DFT results

With r2SCAN+U, we obtain for triclinic PuRb2Br4F2 [No. 2] a Pu-site μ_spin magnitude (incl. SOC) of 3.33 μ_B and a total spin magnetization with SOC of 3.87 μB per formula unit.
Calculations on the 151Eu nuclear gamma resonance (NGR) spectrum of trigonal Mg2EuSb2 [No. 164] with r2SCAN+rVV10 yield a Eu isomer shift δ (vs. EuF3) of -12.0 mm/s, an eQV_zz(Eu) of -0.26 mm/s, an electric field gradient (EFG) Vzz at europium nuclei of -0.21 ×10²¹ V/m² and a ηQ(Eu) of 0.00.